compound  symmetry  system  method  remark  result  experiment
zinc-blende gallium arsenide  -  (110) facet, t_film = 18.3 Å  DFT (PBE)  -  ionization energy 4.90 eV  ionisation energy 5.47 eV ((110) face, 300 K, photoelectric threshold)
Pd (palladium)  Fm-3m  (001) facet, t_film = 5.8 Å  DFT (PBE)  -  work function 4.95 eV  Pd (Fm-3m): work function 4.99 eV (value at 0 K, vacuum thermionic emission)
Ba2TiSnO6  P4/mmm  -  MACE-MPA-0 (machine-learned potential)  -  volume 13.8 Å³ per atom  -
ordered PtGe0.5Si0.5  Pmn21  -  rSCAN  -  density of states within about 0.2 eV of the Fermi level 0.217 states/eV per atom  -
ordered TiSi0.75Ge0.25  Cmmm  -  PET-OMAD-S (machine-learned potential)  -  shear modulus (Hill average) 47.28 GPa; Young's modulus (Hill average) 126.1 GPa  -
Ag1 Cu1 Si1 Sr1  R3m  -  DFT (PBEsol)  doubtful: it includes the strain energy of another functional's geometry  formation energy -0.24 eV per atom  -
GaGeTe  -  neutral Te vacancy in a sheet, 24-atom cell, from the pure elements  PET-OMat-S (machine-learned potential)  -  formation energy 2.40 eV  -
Li7TaO6  R3  -  DFT (LDA)  -  lattice constant a 5.435 Å; lattice constant c 14.39 Å  -
w-boron nitride  P63mc  (11-20) facet, t_film = 3.8 Å  MACE-MPA-0 (machine-learned potential)  -  surface energy 2.38 J/m²  -
Pt7PdGeSi7  Pm  neutral Pt vacancy (site 5 of 7), 32-atom cell, from the pure elements  DFT (r2SCAN)  doubtful: it includes the strain energy of another functional's geometry  formation energy 1.64 eV  -
C1 P4 Ti5  C2/m  neutral vacant phosphorus site (site 1 of 2), cell size N_atoms = 30  DFT (PBEsol)  -  density of states within about 0.4 eV of the Fermi level 0.539 states/eV per atom  -
Fe3 Sn1  P63/mmc  (0001) facet, t_film = 8.5 Å  DFT (PBE)  -  magnetic moment 1.68 μB per atom  -